DFT results

Within DFT (PBEsol), LaAl2Si2 (lanthanum aluminum silicide) (space group P-3m1) is found to have a volume of 21 Å³ per atom.
CrCo8 (space group I4/mmm) was studied in PET-OMat-S (machine-learned potential), where its volume equals 11 Å³ per atom.
Within PET-MAD-S 1.6+D3(BJ) (machine-learned potential), VNIF3 (space group P-1) is found to have a volume of 18 Å³ per atom.
Hf3TiCN3 (space group Immm) was studied in DFT (PBEsol), where its volume equals 11 Å³ per atom.